Simulation summary

1. Sn substituting for Al at the Σ5 (310)[001] symmetric tilt grain boundary in θ-CuAl2, with 2.2 solute atoms per square nanometre: r²SCAN (remark: may include another fault beside the boundary) nearest-neighbor Sn-Al distance (shortest) 2.84 angstrom, nearest-neighbor Sn-Cu distance (shortest) 2.92 angstrom, net atomic charge of the Sn solute from Bader analysis -0.34 e, expansion normal to the boundary relative to the clean boundary 0.10 angstrom